Simulation summary

## O–Zn pair (neutral atoms, isolated), lowest state found, referenced to the free atoms
scalar-relativistic MP2 results
remark: not checked against measurements
pair interaction energy at an interatomic distance of 0.125 Å: 11408.7 eV
pair interaction energy at an interatomic distance of 0.15 Å: 8211.4 eV
pair interaction energy at an interatomic distance of 0.2 Å: 4652.0 eV
pair interaction energy at an interatomic distance of 0.25 Å: 2907.5 eV
pair interaction energy at an interatomic distance of 0.3 Å: 1959.6 eV
pair interaction energy at an interatomic distance of 0.35 Å: 1353.3 eV

## an isolated pair of neutral Nb and I atoms, lowest electronic state found, relative to the separate atoms
scalar-relativistic LDA results
remark: not checked against measurements
pair interaction energy at an interatomic distance of 2.4 Å: -3.818 eV

## S–Co pair (neutral atoms, isolated), lowest state found, referenced to the free atoms
scalar-relativistic ωB97M-V results
remark: not checked against measurements
pair interaction energy at an interatomic distance of 0.2 Å: 8244.0 eV
pair interaction energy at an interatomic distance of 0.25 Å: 5186.9 eV
pair interaction energy at an interatomic distance of 0.3 Å: 3389.9 eV
pair interaction energy at an interatomic distance of 0.35 Å: 2293.2 eV
pair interaction energy at an interatomic distance of 0.4 Å: 1591.9 eV
pair interaction energy at an interatomic distance of 0.45 Å: 1136.5 eV

## Sb–Cs pair (neutral atoms, isolated), lowest state found, referenced to the free atoms
scalar-relativistic r²SCAN results
remark: not checked against measurements
pair interaction energy at an interatomic distance of 0.35 Å: 10021.0 eV
pair interaction energy at an interatomic distance of 0.4 Å: 7023.3 eV
pair interaction energy at an interatomic distance of 0.45 Å: 5043.9 eV
pair interaction energy at an interatomic distance of 0.5 Å: 3721.1 eV
pair interaction energy at an interatomic distance of 0.6 Å: 2074.4 eV
pair interaction energy at an interatomic distance of 0.7 Å: 1239.3 eV